Calculated properties

## bare W(110), reaction HfCp2Cl2 → Hf(C5H5)2Cl* + Cl* (HfCp2Cl2 = dichlorobis(cyclopentadienyl)hafnium) at a full inhibitor layer of acetic acid (bound by AcOH → C2H3O2* + ½ H2; 7.4 per nm²), 1.48 nm² cell, gas at 10 Pa
transition-state theory on optB88-vdW//r2SCAN+rVV10 results
remark: not checked against measurements; from a constrained structure, not a true saddle; with estimated vibrations
log10 of the rate constant of the reaction from the adsorbed state in s⁻¹ (250 °C): -47.3